DFT results

Q: What does GGA-PBEsol give for monoclinic TiHf$_2$VO$_8$ (P2, #3)?
A: The ΔH$_f$ is -3.2 eV atom⁻¹.

Q: What does GGA-PBE give for trigonal ordered MoS$_{1.5}$Te$_{0.5}$ (P3m1, #156) (remark: doubtful: it includes the strain energy of another functional's geometry)?
A: The ΔH$_f$ is -0.6 eV atom⁻¹.